Simulation summary

transition-state theory on optB88-vdW//r2SCAN+rVV10 (no better than guessing on published processes) run on clean Ru(0001) compared with amorphous HfO₂ with an OH density of 6.7 nm⁻², initial uptake of MoO2Cl2 with no inhibitor, precursor partial pressure 10 Pa (remark: r2SCAN+rVV10 missed its lab check on sticking probabilities; first steps on ideal surfaces, not a film's selectivity; one patch of a glass that a learned potential made; this approach missed its lab check on selectivity; uptake on Ru(0001) may be too high) finished: log10(R_Ru(0001)/R_HfO₂) for uptake at 250 °C = 0.0, log10(R_Ru(0001)/R_HfO₂) for uptake at 400 °C = 0.0, log10(R_Ru(0001)/R_HfO₂) for uptake at 550 °C = 0.1